First-principles data

Compound	Case	Functional	Remark	Energy of the conduction-band valley at fractional position 0.33 along the Γ→Z line relative to the conduction-band minimum, undoped host [eV]	Change on doping in the energy of the conduction valley at 0.33 of the way from Γ to Z relative to the band edge [eV]
crystalline Si₃Ge (P-4m2) with 3.8×10²⁰ cm⁻³ of Te impurities at 1.04% Si-site occupancy	ordered alloy host, neutral periodic dopants, site surrounded by 2 Si and 2 Ge, undoped r2SCAN lattice kept, Wyckoff site symmetry mm2, no SOC	HSE06 on r2SCAN geometries	not checked against measurements; another form is close in energy, and other methods may prefer it; its carriers are neither clearly free nor bound	0.180	-0.061